Li2MgH4 (Cmmm) / r2SCAN+rVV10 / ρ: 1.00 g/cc / decomposition energy ΔE$_{d}$ (compound minus competing phases): 41 meV per atom / cohesive energy per atom: 2.41 eV atom⁻¹
K$_{2}$TaSbO$_{6}$ (R$\bar{3}$m) / DFT (r2SCAN) / ρ: 6.31 g/cc / decomposition energy ΔE$_{d}$ (compound minus competing phases): 25 meV per atom / cohesive energy per atom: 5.26 eV atom⁻¹
disilicon dinitride oxide (Pbcn) / DFT (r2SCAN) / ρ: 2.80 g/cc / decomposition energy ΔE$_{d}$ (compound minus competing phases): -23 meV per atom / cohesive energy per atom: 6.18 eV atom⁻¹ [experiment: Si2ON2 (sinoite, Cmc21): density 2.84 g/cm³ (calculated density)]
MoSi2-type FeAl2 (I4/mmm) / DFT (r2SCAN) / ρ: 4.81 g/cc / cohesive energy per atom: 4.21 eV atom⁻¹ / D(E$_{F}$): 0.01 per eV per atom